Calculated properties

Crystal & System & Method & Remark & Breaking Co-N bond distance at the TS [Å] & Absolute value of the transition-state imaginary frequency, frozen slab [cm⁻¹] & Q_ads^TS (Bader, net) [e] & Zero-point energy contribution to the forward activation barrier [eV] \\
\hline
reaction Co(CO)₃(NO)* → Co(CO)₃* + NO* on Al/Co-terminated CoAl(110) precovered with 3.3 C₂H₅ per nm² & slab area 0.91 × 10⁻¹⁴ cm² per cell & rev-vdW-DF2 & the barrier may be too high, as the path starts above the reactants' lowest state; the program warned about an electronic state & 2.48 & 264 & -1.47 & -0.01 \\